Calculated properties

α-Al₂O₃, carbon at the oxygen position complexed with lanthanum at the aluminum position, charge -1, spin 1/2, about C1 symmetry, nucleus: Al with 5 O at 1.84 to 2.07 Å and 1 C at 1.91 Å, 1.91 Å from the atom with the most spin by r2SCAN on HSE06 geometries → quadrupole coupling constant CQ(²⁷Al) -14.0 MHz, ∫(ρ↑ − ρ↓) dV over the atom's Voronoi cell 0.007 electrons
bare Mo(110) surface, F atom (bonded to C, and to Mo of the surface; F-C 1.45 Å, F-surface Mo 2.34 Å; one of 2 alike) of intact adsorbed hexafluorobutadiene, at a coverage of 0.89/nm² by PBEsol ΔSCF on r2SCAN+rVV10 geometries (remark: not checked against measurements; at best metastable, as a reacted form is lower) → ΔEB(F 1s) + Φ(adsorbate-free surface), relative to gaseous C₄F₆ F bonded to C at 1.31 Å -4.13 eV
bare Ta(110) surface, surface Ta atom (bonded to 10 Ta, and to C and O of the adsorbate; 0.1 Å above the adsorbate-free surface's top heavy atom; one of 3 alike) beside reacted CO2 (split into CO (on Ta) and O (on Ta)), at a coverage of 0.81/nm² by r2SCAN ΔSCF on r2SCAN+rVV10 geometries (remark: other products may be lower) → Ta 4f7/2 core-level binding energy relative to EF (calibrated against one experimental peak) 22.25 eV, Ta 4f7/2 chemical shift referenced to the substrate's own Ta 4f7/2 line 0.69 eV, initial-state part of BE(Ta 4f7/2) − BE(substrate Ta 4f7/2) 0.74 eV, final-state term of ΔEB(Ta 4f7/2) relative to the substrate peak -0.05 eV
gas-phase dissociative electron attachment e⁻ + SbH2(OSiMe3) → SbH2 + OSiMe3⁻ by PBE0-D3(BJ)//ωB97X-D3(BJ) (remark: not checked against measurements) → thermodynamic threshold (T = 0 K) 0.53 eV